Computed values

| Crystal | Space group | System | Theory | Remark | Surface energy [J/m2] |
|---|---|---|---|---|---|
| L12 Fe3Ge (111) | - | 6.3 Å thick film | DFT (LDA) | doubtful: it includes the strain energy of another functional's geometry | 2.07 |
| Cu2IN (100) | #119 | 7.1 Å thick film | DFT (LDA) | - | 0.47 |
| Fe4Ni (010) | #69 | 3.9 Å thick film | EAM (force field) | - | 1.62 |
| KS2Sb (001) | #15 | 11.9 Å thick film | DFT-PBE | - | 0.13 |
| Al2GaAs3 | P3m1 | (11-20) surface, 8.0 Å film | DFT-PBEsol | - | 0.76 |
| AsIn3Sb2 (010) | #44 | 20.3 Å thick film | DFT-PBE | - | 0.35 |
| cadmium metastannate (CdSnO3) | #12 | (001) slab, 14.1 Å thick film | SevenNet-l3i5 (machine-learned potential) | - | 0.84 |
| lithium aluminum disulfide (LiAlS2) | #156 | (11-20) slab, 5.6 Å thick film | DFT-PBEsol | - | 0.36 |
| AgTi3 (111) | #221 | 11.7 Å thick film | EAM (force field) | - | 1.20 |
| Fe3Mn (11-20) | #187 | 7.3 Å thick film | PET-OMat-S (machine-learned potential) | - | 2.79 |
| MgMnGe | P4/nmm | (100) surface, 7.8 Å film | DFT-PBE | - | 1.30 |
| Al2NiPt (100) | #139 | 6.2 Å thick film | DFT (LDA) | doubtful: it includes the strain energy of another functional's geometry | 1.82 |